According to DFT (PBEsol), Ag12Sn3Sb in Pmm2, no. 25 has a formation energy of 0.0 eV/atom.
According to DFT (LDA), MgSn3O4 in P4mm, no. 99 (remark: doubtful: it includes the strain energy of another functional's geometry) has a formation energy of -1.8 eV/atom.
According to DFT (PBEsol), LuSmTe2 in R-3m, no. 166 has a formation energy of -1.4 eV/atom.
According to PBE+D3(BJ), AuGaSSe in P-6m2, no. 187 has a formation energy of -0.1 eV/atom.
According to DFT (PBEsol), ScTaInAs in Pmmn, no. 59 has a formation energy of -0.3 eV/atom.
According to MACE-MPA-0 (machine-learned potential), Ag2CoSn in F-43m has a formation energy of 0.2 eV/atom.
According to DFT (r2SCAN), TiMoRu3Ni3 in P4mm, no. 99 has a formation energy of -0.2 eV/atom.
According to DFT (PBE), Sr2TiMnO6 in P4/mmm, no. 123 (remark: not the ground state; doubtful: it includes the strain energy of another functional's geometry) has a formation energy of -2.7 eV/atom.
At the DFT (PBEsol) level, klockmannite CuSe (remark: doubtful: it includes the strain energy of another functional's geometry) shows a formation energy of -0.1 eV/atom. When it is measured, the formation enthalpy is -39.5 kJ/mol (α, 298 K).
According to DFT (LDA), GeOS in P4/nmm, no. 129 has a formation energy of -0.6 eV/atom.
At the AM05 level, ordered ZnS0.75Te0.25 in Cm, no. 8 (remark: doubtful: it includes the strain energy of another functional's geometry) shows a formation energy of -0.6 eV/atom.
At the SevenNet-0 (machine-learned potential) level, MgCu2SiO4 in P-3m1, no. 164 shows a formation energy of -1.4 eV/atom.